ωB97M-V/SMD//B3LYP-D4 predicts that the Si(NH2)2(OH)-N(SiH3)2 cluster (model of silicon nitride) at the second transition state of aqueous Si-N cleavage by HF with HCl (3 further explicit waters, etchant at 1 mol/L, its parts already together, associative path; at this point: H transfer) has a Wiberg bond index (WBI) for the Si-N bond to the departing group of 0.69, an IAO charge on the central Si atom of 1.82 e and a charge of the departing N atom in the intrinsic atomic orbital basis of -1.34 e.